transition-state theory on rev-vdW-DF2//r2SCAN+rVV10 gives the reaction [C6H6N]* + InMe3 → Me* + [C6H6N]InMe2* (InMe3 = trimethylindium) at a full inhibitor layer of aniline (bound by aniline → C6H6N* + ½ H2; 4.5 per nm²), less one molecule per cell, on bare TiN(100) (1.78 nm² cell, gas at 10 Pa) (remark: not checked against measurements; with estimated vibrations) a Arrhenius activation energy of the reaction from the adsorbed state (250 °C) of 1.27 eV, a log10 of the rate constant of the reaction from the adsorbed state in s⁻¹ (250 °C) of 0.9, a log10 of the reverse rate constant in s⁻¹ (250 °C) of 6.3 and a log10 of the forward rate per site in s⁻¹, ignoring the reverse reaction (250 °C) of -5.6.